Computed values

At the r2SCAN+rVV10 level, C$_{10}$H$_{8}$Br$_{2}$HgN$_{2}$S$_{2}$ (C2/c) shows a bulk over shear modulus of 2.81, a longitudinal sound speed of 2.44 km/s, a transverse sound speed of 1.20 km/s, a mean sound speed of 1.35 km/s, a Debye temperature of 165 K and a minimum lattice thermal conductivity of 0.46 W/(m K).